crystal	space group	functional	calculated band gap [eV]
triclinic Zr2SnS5Te	P1	HISS+SOC	1.01